Computed values

r2SCAN meta-GGA gives YGaAl$_{2}$N$_{4}$ (P3m1, no. 156) (at the lattice parameters of ScGaAl$_{2}$N$_{4}$) an electron band mass of 0.28 m_0.
DFT (PBE) gives Mg$_{4}$HfSiO$_{8}$ (C2/m, no. 12) (+2% uniaxial deformation along [010]) an electron band mass of 0.41 m_0.